Simulation summary

[PBEsol ΔSCF on r2SCAN+rVV10 geometries] bare monoclinic HfO2(001), surface Hf atom (bonded to 6 O; 1.1 Å below the surface's top heavy atom; one of 4 alike) (remark: its lab check passed, but had no case like this; the surface is metastable, as it has a lower form; its calibration, in a metal, may not carry over; less sure for a transition metal in a compound): vacuum-referenced Hf 4f7/2 core-level binding energy calibrated against one experimental peak = 21.64 eV